* NaBaZrNbO6 [F-43m]: DFT-LDA computed band gap 2.31 eV
* VCrCl6, 2D sheet, uniaxially strained in-plane by +0.5%, normal to a shortest lattice vector: DFT (PBE) (remark: doubtful: the cells may differ in a second way, such as a distortion that only some of them made, so their differences needn't come from the stated change) computed band gap 0.15 eV
* hexagonal close-packed Ru: PET-OMat-S (machine-learned potential) softest optical mode frequency at q = 0 (negative if unstable) 190.3 1/cm
* WMoAl10 [P312], -1% (0001) biaxial strain: EAM (force field) elastic strain energy 1.530 meV per atom, mean in-plane stress σ_∥ (positive = tensile) -1.510 GPa